First-principles data

formula, symmetry, method, remark, energy relative to the P-6m2 structure [meV/atom]
6H-SiC, No. 186, DFT-PBE, doubtful: it includes the strain energy of another functional's geometry, -506.1
rhombohedral TiCo, No. 166, LAK, doubtful: it includes the strain energy of another functional's geometry, -96.89